Calculated properties

thortveitite-type Ge2O7Sc2 [C2/m]
functional: WC
remark: doubtful: it includes the strain energy of another functional's geometry
formation enthalpy: -2.6 eV/atom

hcp Hf, (10-10)-plane biaxial strain: +0.5%
functional: r2SCAN meta-GGA
electrical resistivity at 300 K: 28 micro-ohm cm
observed: unstrained Hf (hcp, P63/mmc): resistivity 29.6 μΩ cm

S2Se2TaW [P3m1], +3% (0001) biaxial strain, out-of-plane dimension fixed
functional: r2SCAN+D3(BJ)
remark: without LO-TO splitting
maximum zone-center phonon frequency (no LO-TO splitting): 393 1/cm

Na2S2ScSe2Y [P2/m]
functional: r2SCAN+D3(BJ)
ε_∞ (isotropic average): 5.448
isotropically averaged refractive index n(λ → ∞): 2.334

Mg3ZnAg2 [P4/mmm]
functional: vdW-DF
volume per atom: 19 A^3/atom

AlIr4Si2SnSr4 [I4mm]
functional: GGA-PBEsol
formation enthalpy: -0.6 eV/atom

AcAg2BS4 [I222]
functional: PET-OMat-S (machine-learned potential)
formation enthalpy: -0.9 eV/atom

AlCaInTe4 [P4/nbm]
functional: PET-MAD-S 1.6 (machine-learned potential)
formation enthalpy: -0.9 eV/atom

NiO4Pd2 [Cmmm]
functional: HSE06 hybrid DFT
remark: doubtful: it relaxed to a cell whose proportions differ from the given one's by over 8%
density of electronic states g(E) within roughly 0.4 eV on either side of the Fermi level: 0.377 states/eV per atom
highest Gamma-point phonon wavenumber of the calculated cell: 599.0 1/cm
mixing energy relative to Ni3O4 and Pd3O4 in the Cmmm structure: -32.90 meV atom⁻¹

GeO6SeSr [P312], with the lattice vectors of SrGeTeO6
functional: r2SCAN meta-GGA
frequency of the lowest Γ-point optical mode (negative values denote imaginary frequencies): 113.2 1/cm
ε_∞ (isotropic average): 3.417
isotropically averaged refractive index n(λ → ∞): 1.849
n_e − n_o: -0.215

Cs2SnZn [Cmcm]
functional: HISS
volume per atom: 45 A^3/atom

ordered FeSn0.5Ge0.5 [P4/mmm]
functional: r2SCAN meta-GGA
remark: doubtful
Fermi velocity averaged over the Fermi surface: 2.630 10⁵ m/s

zinc-blende SeZn [F-43m], (110)-plane biaxial strain: +1%
functional: HSE06 hybrid DFT
calculated direct band gap: 2.310 eV
observed: unstrained SeZn (F-43m): band gap 2.7 eV (bulk)

CuNaS [P6_3/mmc]
functional: HSE12s
calculated band gap E_g: 1.7 eV

GaNbO4 [Cmcm], on the lattice of LuNbO4
functional: GGA-PBEsol
remark: without LO-TO splitting
maximum zone-center phonon frequency (no LO-TO splitting): 873 1/cm

CaSe6Sn4Sr [C2/m]
functional: PET-OMAD-S (machine-learned potential)
bulk elastic modulus: 46 GPa